Calculated properties

| formula | symmetry | method | result | lab value |
|---|---|---|---|---|
| FrRb2GeF7 | P4/mbm | DFT (r2SCAN) | crystallographic density D_x 4.95 g/cm^3; ΔE vs. competing phases -4 meV per atom | - |
| Na3SbTe3 | P213 | r2SCAN+rVV10 | crystallographic density D_x 4.40 g/cm^3; ΔE vs. competing phases 9 meV per atom; crystal binding energy relative to isolated atoms 2.73 eV per atom | - |
| Pb2HoBiO6 | R3 | DFT (r2SCAN) | crystallographic density D_x 9.54 g/cm^3; ΔE vs. competing phases 53 meV per atom | - |
| LiMg2Ga | I4/mmm | DFT (r2SCAN) | crystallographic density D_x 2.82 g/cm^3; crystal binding energy relative to isolated atoms 2.14 eV per atom; density of states at the Fermi energy 0.24 per eV per atom | - |
| RhPtZn2 | Fm-3m | DFT (r2SCAN) | crystallographic density D_x 13.06 g/cm^3; ΔE vs. competing phases -20 meV per atom; crystal binding energy relative to isolated atoms 4.10 eV per atom; density of states at the Fermi energy 0.30 per eV per atom | - |
| barium calcium carbonate | R32 | DFT (r2SCAN) | crystallographic density D_x 3.49 g/cm^3; ΔE vs. competing phases 22 meV per atom; crystal binding energy relative to isolated atoms 6.06 eV per atom | BaCa(CO3)2 (barytocalcite, P21/m): density = 3.65 g/cm³ (calculated from X-ray cell) |
| Hg2InNbS2 | P-6m2 | r2SCAN+rVV10 | crystallographic density D_x 8.41 g/cm^3; ΔE vs. competing phases 68 meV per atom; crystal binding energy relative to isolated atoms 3.48 eV per atom; density of states at the Fermi energy 0.36 per eV per atom | - |
| ZrTi2Tc2 | I4/mmm | DFT (LDA) | crystallographic density D_x 8.15 g/cm^3; density of states at the Fermi energy 0.97 per eV per atom | - |
| L21 LaCu2In | - | DFT (r2SCAN) | crystallographic density D_x 7.86 g/cm^3; ΔE vs. competing phases 66 meV per atom; crystal binding energy relative to isolated atoms 3.82 eV per atom; density of states at the Fermi energy 0.35 per eV per atom | - |
| C15 CaNi2 | - | DFT (r2SCAN) | crystallographic density D_x 5.80 g/cm^3; ΔE vs. competing phases -4 meV per atom; crystal binding energy relative to isolated atoms 3.92 eV per atom; density of states at the Fermi energy 0.74 per eV per atom | - |
| KGeTaS5 | P1 | r2SCAN+rVV10 | crystallographic density D_x 3.91 g/cm^3; ΔE vs. competing phases -11 meV per atom; crystal binding energy relative to isolated atoms 4.58 eV per atom | - |
| KScCr2O8 | P-3 | DFT (r2SCAN) | crystallographic density D_x 2.71 g/cm^3; ΔE vs. competing phases -64 meV per atom; crystal binding energy relative to isolated atoms 5.25 eV per atom | - |
| Na2Nb4O11 | P1 | DFT (r2SCAN) | crystallographic density D_x 4.52 g/cm^3; crystal binding energy relative to isolated atoms 6.26 eV per atom | Na2Nb4O11 (C2/c): density = 4.82 g/cm³ (X-ray density) |
| cobalt monogermanide | P6/mmm | DFT (r2SCAN) | crystallographic density D_x 8.11 g/cm^3; ΔE vs. competing phases 42 meV per atom; crystal binding energy relative to isolated atoms 4.37 eV per atom; density of states at the Fermi energy 0.33 per eV per atom | CoGe (Ni3Sn4 type, C2/m): density = 8.24 g/cm³ (pycnometric) |
| Mg4HgO5 | P3m1 | DFT (r2SCAN) | crystallographic density D_x 5.86 g/cm^3; ΔE vs. competing phases 24 meV per atom; crystal binding energy relative to isolated atoms 4.59 eV per atom | - |
| KIn(OH)4 | C2 | DFT (r2SCAN) | crystallographic density D_x 3.62 g/cm^3; crystal binding energy relative to isolated atoms 3.78 eV per atom | - |
| Hf2GeN2I4 | Amm2 | r2SCAN+D4 | crystallographic density D_x 6.38 g/cm^3; ΔE vs. competing phases 60 meV per atom | - |
| DyPdBi | F-43m | DFT (r2SCAN) | crystallographic density D_x 10.69 g/cm^3; ΔE vs. competing phases -148 meV per atom | - |
| Pt4Al4Si3 | P-43m | DFT (r2SCAN) | crystallographic density D_x 8.31 g/cm^3; ΔE vs. competing phases 166 meV per atom; crystal binding energy relative to isolated atoms 5.33 eV per atom; density of states at the Fermi energy 0.49 per eV per atom | - |
| Cs3Sn2Sb2Br | I4cm | r2SCAN+rVV10 | crystallographic density D_x 4.48 g/cm^3; ΔE vs. competing phases 29 meV per atom; crystal binding energy relative to isolated atoms 2.87 eV per atom | - |
| Ra2NiCl6 | Fm-3m | r2SCAN+rVV10 | crystallographic density D_x 5.31 g/cm^3; ΔE vs. competing phases -16 meV per atom; crystal binding energy relative to isolated atoms 4.17 eV per atom | - |
| In2HfF6 | P-3m1 | r2SCAN+rVV10 | crystallographic density D_x 5.57 g/cm^3; crystal binding energy relative to isolated atoms 4.99 eV per atom | - |
| MgNi4Be3 | P4/mmm | DFT (r2SCAN) | crystallographic density D_x 6.03 g/cm^3; ΔE vs. competing phases 30 meV per atom; crystal binding energy relative to isolated atoms 4.32 eV per atom; density of states at the Fermi energy 0.28 per eV per atom | - |
| LiSnN | P63mc | DFT (r2SCAN) | crystallographic density D_x 4.97 g/cm^3; crystal binding energy relative to isolated atoms 3.45 eV per atom | - |
| NbS2Cl2 | C2/m | r2SCAN+D4 | crystallographic density D_x 3.44 g/cm^3; ΔE vs. competing phases -56 meV per atom | density = 3.45 g/cm³ (monoclinic, X-ray density) |
| BaMg2P2 | P-3m1 | DFT (r2SCAN) | crystallographic density D_x 3.28 g/cm^3; ΔE vs. competing phases -118 meV per atom; crystal binding energy relative to isolated atoms 3.58 eV per atom | - |
| ZrTiAs | I4/mmm | r2SCAN+rVV10 | crystallographic density D_x 6.75 g/cm^3; ΔE vs. competing phases -87 meV per atom; crystal binding energy relative to isolated atoms 5.78 eV per atom; density of states at the Fermi energy 0.46 per eV per atom | - |
| Pa2Ga | I4/mcm | DFT-PBE | crystallographic density D_x 12.60 g/cm^3; ΔE vs. competing phases 35 meV per atom; crystal binding energy relative to isolated atoms 5.67 eV per atom; density of states at the Fermi energy 2.25 per eV per atom | - |
| SrAuSi3 | P4/nmm | DFT (r2SCAN) | crystallographic density D_x 6.28 g/cm^3; ΔE vs. competing phases 114 meV per atom; crystal binding energy relative to isolated atoms 4.18 eV per atom; density of states at the Fermi energy 0.20 per eV per atom | - |
| La3PbC | Pm-3m | DFT (r2SCAN) | crystallographic density D_x 7.30 g/cm^3; ΔE vs. competing phases -26 meV per atom; density of states at the Fermi energy 0.49 per eV per atom | - |
| MoRuZn | I4mm | DFT (r2SCAN) | crystallographic density D_x 10.19 g/cm^3; ΔE vs. competing phases 81 meV per atom; crystal binding energy relative to isolated atoms 4.49 eV per atom; density of states at the Fermi energy 0.47 per eV per atom | - |
| PtGeTe | Pca21 | DFT (r2SCAN) | crystallographic density D_x 10.48 g/cm^3; ΔE vs. competing phases 14 meV per atom; crystal binding energy relative to isolated atoms 4.44 eV per atom | - |